Simulation summary

Q: What does r2SCAN+rVV10 on r2SCAN geometries give for cleavage through a sheet of S on Mo sites in the (100) plane of molybdenum [Im-3m] (Γ_S = 2.52 nm⁻² (1 per 4 primitive 2D cells), cell charge q = 0, cleaved between atomic planes spaced by 1.58 Å) (remark: the same calculation in r2SCAN missed its lab check; r2SCAN probably overstates the clean faces' magnetism)?
A: The change in the relaxed work of separation per S atom (its segregation energy from the crystal to the new surface, negative if it embrittles) is -3.12 eV and the relative change in the relaxed work of separation (from the pure crystal's) is -16.8 %.

Q: What does rev-vdW-DF2 give for the reaction C6H6* → cyclo[CCHCHCHCHCH]* + H* on Si/Ti-terminated C54-TiSi2(131) (axes a < b < c) (remark: this method missed its lab check)?
A: The activation barrier from the adsorbed reactant is 1.37 eV and the energy of the transition state relative to the gas-phase reactant is -0.09 eV.

Q: What does PBE0-D3(BJ)/SMD//B3LYP-D4 give for the aqueous cleavage of the Ge-Si bond of GeH2(SiH3)-SiH3 (a cluster model of SiGe) by HF2⁻ (4 further explicit waters, etchant at 1 mol/L, direct path with no adduct) (remark: this method missed its lab check; the change with temperature is unreliable; ωB97M-V's barriers for Ge and SiGe are far above those from measured etch rates)?
A: The log10 of the Eyring rate per bond in s⁻¹ (80 °C, 1 mol/L of etchant) is -11.6.

Task: estimate the ωB97M-V on a saddle from the learned potential OrbMol-v2 result for the gas-phase protolysis Ni(EtCp)2 + HCl → Ni(EtCp)Cl + EtCpH (EtCpH: 1-ethylcyclopentadiene) (remark: not checked against measurements; DFT didn't confirm this saddle).
Answer: transition-state electronic energy relative to the separated reactants (triplet path) 48.2 kJ/mol

Task: estimate the r2SCAN+rVV10 result for the band of the S-H stretch of weakly hydrogen-bonded SH bonded to Ge (3 modes per cell) on (SH + H)/Ge(100)-(2×1) with one pair on every dimer and all pairs oriented alike along the row (lateral cell size 1.3 nm²).
Answer: mean length of the stretching bonds 1.348 Å, Cartesian force constant between the bond's two atoms (along the bond) 24.2 eV/Å² and hydrogen-bond length from H to S 2.80 Å

Q: What does r2SCAN+rVV10 give for Sn(NMe2)4 adsorbed on amorphous HfO2 with 6.7 F per nm² (coverage 0.84 × 10¹⁴ cm⁻², molecular state) (remark: not checked against measurements; one small patch, and a learned potential made the glass; the surface is metastable, as it has a lower form)?
A: The adsorption energy (negative if bound) is -2.95 eV.

Q: What does r²SCAN give for the (20-25) symmetric tilt boundary about the [1-210] axis in hexagonal close-packed Hf (remark: a lower structure may exist)?
A: The radius of the largest interstitial hole, to the nearest nucleus is 2.46 Å.

Q: What does r2SCAN+rVV10 give for a WS2 multilayer of 6 layers stacked AbA/CaC/BcB/CaC/AbA/BcB from the bottom up (stacking written from the bottom layer up, anion sites capitalized) (remark: not checked against measurements)?
A: The share of the conduction band minimum on layer 5 from the bottom is 8 % and the share of the conduction band minimum on layer 6 from the bottom is 2 %.

Task: estimate the DD-RSH-CAM result for B at the O position in sinoite (disilicon dinitride oxide) (remark: the host's gap may be too wide).
Answer: transition level above valence band (-2/-3) 7.25 eV and transition level below conduction band (-2/-3) 0.88 eV

Q: What does r²SCAN give for cleavage through a sheet of Cu on Ru sites in the (0001) plane of Ru [P63/mmc] (15.79 Cu per nm² or 1 per primitive cell of the plane, neutral cell, cut between atomic planes 2.13 Å apart)?
A: The traction (at a rigid opening of 2.2 Å) is 5.24 GPa.

Q: What does HISS + transition-state theory with a kT/h prefactor give for an O vacancy near the interface of amorphous SiO2 on β-Ga2O3(-201) (6.1 Å into the β-Ga2O3 from interface 1, total charge 0, reaction: the O vacancy + H2 → 2 H on its cations) (remark: one path at one site in one model; the H2 is bound to the site; not checked against measurements)?
A: The log10 of the zero-point-corrected reverse rate per second (at 125 °C) is -12.6 and the log10 of the zero-point-corrected reverse rate per second (at 400 °C) is -1.9.

Q: What does r2SCAN+rVV10 give for one hydrogen atom on free-standing monolayer hexagonal BN with a 21.8° tilt boundary made of pentagons and heptagons, with B–B bonds (the two faces of the relaxed defect are inequivalent, one labelled upper) (remark: r2SCAN+rVV10 missed the one such barrier measured; the atom probably desorbs more easily than it passes)?
A: The barrier to pass through the sheet from where it lands (from above) is 1.66 eV and the barrier to pass through the sheet from where it lands (from below) is 1.27 eV.

Task: estimate the HSE06 (partly with r2SCAN force constants) + T-matrix and Boltzmann transport result for a H interstitial defect in m-zirconia (charge +1, defect conc. 1E20 cm-3, w/o free-carrier scattering) (remark: the same calculation in r2SCAN missed its lab check on dopants that give free carriers; the defect's scattering is probably a little low; the host's anharmonic force constants fit less well than usual).
Answer: mean phonon-defect scattering rate (1.5 THz) 0.31 ns⁻¹, mean phonon-defect scattering rate (2 THz) 0.88 ns⁻¹, mean phonon-defect scattering rate (4 THz) 25 ns⁻¹, mean phonon-defect scattering rate (6 THz) 41 ns⁻¹ and mean phonon-defect scattering rate (8 THz) 60 ns⁻¹

Task: estimate the PBEsol + Landauer transport result for Ni-for-Sc substitution at the Σ3 (112)[1-10] STGB of L1₂-ordered Al3Sc (solute coverage of 1.22 nm⁻²) (remark: the same calculation in r2SCAN missed its lab check on pure metals' clean boundaries; may not be converged).
Answer: specific resistance added to the clean boundary's 0.26 fΩ m², specific resistance 2.00 fΩ m², mean electron reflection probability 53.0 % and Landauer conductance per area 0.2654 ×10¹⁵ S/m²

Task: estimate the r2SCAN+rVV10 result for B2H6 on the clean rutile SnO2(110) surface (coverage 0.78 × 10¹⁴ cm⁻², molecular state) (remark: at best metastable, as a reacted form is lower in r2SCAN+rVV10).
Answer: shortest bond from adsorbate H to surface Sn 2.24 Å and largest change in B-H bond length on adsorption 0.022 Å

Q: What does LAK with a full core hole on r2SCAN geometries give for an O atom (neighbours Ga at 1.85 Å (which has 4 O), Ga at 1.92 Å (5 O), Zn at 2.02 Å (4 O)) in a-GaZnO (Ga:Zn = 5:1) (defect-free, melt-quenched sample 8, broadened by 1 eV, energy scale aligned to the experimental peak of ZnO) (remark: such values missed their lab check; a learned potential made the glass)?
A: The onset of the O K-edge absorption (where the cross-section reaches 0.25 Mb) is 532.59 eV, the centroid of the O K-edge absorption (over 528 to 548 eV) is 538.57 eV, the peak energy of the O K-edge absorption (1st of 2 peaks) is 534.3 eV and the peak energy of the O K-edge absorption (2nd of 2 peaks) is 538.8 eV.

Task: estimate the LAK on r2SCAN geometries result for a Ga atom (bonded to 5 O; 2.97 Å from the defect) at interstitial H (charge -1; as a hydroxyl; nearest metals Zn at 2.6 Å, In at 2.9 Å, In at 2.9 Å, Ga at 3.0 Å and In at 3.1 Å) in amorphous 3:1:1 indium-gallium-zinc oxide (remark: such values missed their lab check; a learned potential made the glass; it may ionize in a larger cell; metals trap two of the electrons, and in HSE06 such forms are almost never as stable as charge +1).
Answer: quadrupole coupling C_Q of ⁷¹Ga 15.1 MHz

Q: What does DD-RSH-CAM give for Sb at the P position in ordered In0.25Al0.75P [P-43m] (alloy with ordered site occupancies)?
A: The emission width at 300 K (electron capture at charge +1) is 0.30 eV.

Q: What does transition-state theory on RPBE//r2SCAN+rVV10 give for the reaction CH3* → CH2* + H* (decomposition of an adsorbed fragment; the group's H moves to a surface Ga atom that is two bonds from its site, and its C atom bonds to a surface As atom that is bonded to its site) at two bonded surface atoms (Ga-CH3 and As-H) on GaAs (110) surface, otherwise clean (1.35 nm² slab cell) (remark: r2SCAN+rVV10 missed its lab check on barriers)?
A: The log10 of the rate constant of crossing the barrier in s⁻¹ (400 °C) is -10.0, the log10 of the rate constant of crossing the barrier in s⁻¹ (550 °C) is -5.8 and the log10 of the rate constant of crossing the barrier in s⁻¹ (700 °C) is -2.9.

Task: estimate the r²SCAN result for Sc at the Al position neighboring a vacant Al site in wurtzite aluminum nitride [P63mc] (total spin moment of 2 μB in the +1 charge state and 3 μB in the 0 charge state, with a metastable structure in the 0 charge state) (remark: the spin is unsure; may be a broken-symmetry spin state; the pair isn't bound at some charges; such values missed their lab check).
Answer: emission width at 0 K (electron capture at charge +1) 0.42 eV

Task: estimate the HSE06-D3(BJ) on r2SCAN+rVV10 geometries result for one B atom on free-standing monolayer 1H-MoS2 with O in place of one S of the upper face (at the saddle point for passage through the sheet) (remark: bonds of the sheet break open).
Answer: net spin moment 1 μB and theoretical gap between the filled and empty levels at Γ (in a periodic sheet of 81 atoms) 1.19 eV

Task: estimate the HISS result for Sc at the Si position neighboring a H interstitial defect in 4H-silicon carbide [P63mc] (Si site with quasi-cubic stacking, spin magnetic moments of 1 μB in the -1 charge state and 0 μB in the -2 charge state, with the -1 state in a metastable atomic configuration) (remark: one charge is never the lowest (negative U)).
Answer: mass-weighted displacement ΔQ between the charge states (-1/-2) 1.60 amu^½ Å and largest displacement of an atom between the charge states (-1/-2) 0.40 Å

Task: estimate the r2SCAN+rVV10 on r2SCAN geometries result for an extra Ir atom in amorphous SrTiO3 (charge +1, mean over cells) (remark: not checked against measurements; a learned potential made the glass).
Answer: barrier to migrate 10 Å from its lowest site 3.16 eV

Q: What does HSE06-D3(BJ) give for the band of the symmetric Si-C stretch of CH3 bonded to Si (one mode per cell) at the reacting site after the step O-H* + SiMe3(NMe2) → O-SiMe3* + HNMe2 on (101)-oriented alpha-cristobalite SiO2 with 4.9 Q3 Si-OH surface sites per nm² (lateral cell size 1.6 nm²) (remark: the product may have lower forms)?
A: The mean length of the stretching bonds is 1.862 Å.

Q: What does r²SCAN give for an O atom (bonded to 1 In, 1 Ga and 2 Zn; 2.95 Å from the defect) at an O vacancy (charge +2; the missing O was bonded to 1 In, 1 Ga and 1 Zn; nearest metals Ga at 2.4 Å, In at 2.5 Å, Zn at 2.6 Å, Ga at 2.8 Å and Zn at 3.3 Å) in low-density amorphous InGaZnO4 (5.24 g/cm³) (remark: not checked against measurements; a learned potential made the glass; without the cell's charged background, about 0.2 eV higher per unit of positive charge; with the core hole its sign may differ)?
A: The initial-state O 1s binding-energy shift (relative to its element's mean in the defect-free film) is 0.54 eV and the initial-state O 1s binding-energy shift (relative to the same atom without the defect) is 0.36 eV.

Q: What does r²SCAN give for an O atom (bonded to 2 In, 1 Ga and 1 Zn; 3.28 Å from the defect) at an O vacancy holding two H (charge 0; as two H on metals; the missing O was bonded to 2 In and 1 Ga; nearest metals Ga at 2.0 Å, In at 2.0 Å, In at 2.2 Å, Ga at 3.2 Å and Ga at 3.4 Å) in amorphous In-Ga-Zn oxide (In:Ga:Zn = 3:2:1) (remark: not checked against measurements; a learned potential made the glass; with the core hole its sign may differ)?
A: The initial-state O 1s binding-energy shift (relative to its element's mean in the defect-free film) is 0.32 eV and the initial-state O 1s binding-energy shift (relative to the same atom without the defect) is -0.01 eV.

Task: estimate the r²SCAN result for an O atom (bonded to 2 In and 2 Zn; 2.86 Å from the defect) at interstitial H (charge -1; as H on metal; nearest metals In at 1.8 Å, Zn at 2.6 Å, In at 3.1 Å, Zn at 3.1 Å and Zn at 3.1 Å) in a-InZnO (In:Zn = 1:1) (remark: such values missed their lab check; a learned potential made the glass; usually not the lowest form at this charge).
Answer: quadrupole coupling C_Q of ¹⁷O -2.74 MHz and field-gradient asymmetry η 0.20

Task: estimate the optB86b-vdW on r2SCAN geometries result for K migration by the vacancy mechanism in Ti2AlC [P63/mmc] (on Al's site, paired with a vacancy of Al) (remark: the same calculation in r2SCAN missed its lab check; a structure wasn't relaxed in its final electronic state; diffusion in real samples may be far faster).
Answer: activation energy of diffusion with equilibrium vacancies (against bulk Al) 3.49 eV

Q: What does rev-vdW-DF2 give for molybdenum disulfide [P63/mmc] (2H phase, sheared along [2-1-10] on (0001), remaining stresses zero) (remark: the same calculation in r2SCAN+rVV10 missed its lab check)?
A: The ideal shear strength (first peak of the true stress) is 0.67 GPa.

Task: estimate the HSE06 on r2SCAN+rVV10 geometries result for Hf0.75Zr0.25O2:Sc (12.5 cat%) in the monoclinic P21/c phase with compensating V_O on 3.12% of sites (unstressed, disorder represented by a single Hf21Zr7Sc4O62 quasirandom cell) (remark: not checked against measurements).
Answer: highest filled level relative to the polar Pca21 phase's (aligned at the anions) 0.05 eV and lowest empty level relative to the polar Pca21 phase's (aligned at the anions) -0.25 eV

Task: estimate the r2SCAN ΔSCF on r2SCAN+rVV10 geometries result for a surface Ti atom (bonded to 5 N, and to C of the adsorbate; level with the adsorbate-free surface's top heavy atom) beside intact adsorbed CF3 on bare TiN(100) (coverage 0.86 per nm²) (remark: its lab check passed, but had no case like this; its calibration, in a metal, may not carry over).
Answer: core-level Ti 2p3/2 binding energy (from the Fermi level, calibrated to one measured line) 454.92 eV

Task: estimate the optB88-vdW//rev-vdW-DF2 result for the reaction CH3C(CH2)NC(CH2)NC(CH2)CH3* → CH3C(CH)NC(CH2)NC(CH2)CH3* + H* on Al/Cu-terminated η2-CuAl(001) (axes b < c < a) (remark: not checked against measurements).
Answer: reaction energy (each species adsorbed separately) -0.01 eV